Formula & Symmetry & Case & Functional & Remark & Result \\
\hline
Fe6Pt2PdNi & P4mm, no. 99 & - & HSE06 & - & DOS near EF (about ±0.4 eV) 0.326 states/eV per atom; electron spin polarization in an energy window around EF -38.17 %; largest single-site spin moment (m_max) 3.522 Bohr magnetons \\
(010) RbKSe5 surface & Cm, no. 8 & 16.8 Å slab & HISS & doubtful: the cells may differ in a second way, such as a distortion that only some of them made, so their differences needn't come from the stated change & ionization potential (IP) 4.96 eV \\
Mg3MnO4 & I4/mmm & - & BEEF-vdW & not the ground state; doubtful: it includes the strain energy of another functional's geometry & formation enthalpy -2.43 eV atom⁻¹ \\
(100) Zr2TiN surface & Immm, no. 71 & 8.2 Å slab & HSE06 & - & vacuum work function 2.73 eV \\
(11-20) In3AlAs2Sb2 surface & P3m1, no. 156 & 10.9 Å slab & PET-MAD-S 1.6 (machine-learned potential) & - & surface energy γ 0.39 J/m² \\
MnRh6CdIn4 & Cmmm, no. 65 & - & PET-OMat-S (machine-learned potential) & - & volume 16.5 Å³ per atom \\
(110) Ta2Nb2Ru surface & I4/mmm, no. 139 & 6.8 Å slab & GGA-PBEsol & - & DOS near EF (about ±0.2 eV) 0.929 states/eV per atom \\
(100) ordered InAs0.8Sb0.2 surface & Imm2, no. 44 & 4.4 Å slab & HISS+SOC & - & ionization potential (IP) 5.65 eV \\
TaMoSe4 & Pmma, no. 51 & ultrathin sheet, 3-layer slab & r²SCAN+D3(BJ) & - & vacuum work function 5.63 eV \\
(110) WCr4 surface & I4/m, no. 87 & 4.6 Å slab & LDA & - & DOS near EF (about ±0.2 eV) 1.293 states/eV per atom \\
Hf3ZrIr4Ni4 & Cm, no. 8 & - & r²SCAN+rVV10 & - & DOS near EF (about ±0.4 eV) 0.679 states/eV per atom; ΔE_mix vs. Cmcm HfIrNi and Cmcm ZrIrNi 0.505 meV/atom \\
HfZr4Zn & P4/mmm & (110) surface, 6.6 Å film & r²SCAN & - & surface energy γ 1.60 J/m² \\